Simulation summary

Calculations on a Ga atom (bonded to 3 Cl, and to 2 O of the surface) of intact adsorbed GaCl3 on pristine surface of amorphous InGaZnO4 (areal coverage of 0.86 per square nanometer) with r2SCAN on r2SCAN+rVV10 geometries (remark: one small patch, and a learned potential made the glass; partly dissociated, with a bond stretched by over 18%) yield a Q_Bader of Ga (ground state) of 1.75 e, a QTAIM charge of Ga in the presence of the core hole, including the hole's charge of 2.05 e and an increase in the adsorbate's Bader electron population with the core hole (an overestimate of the charge transfer) of 0.31.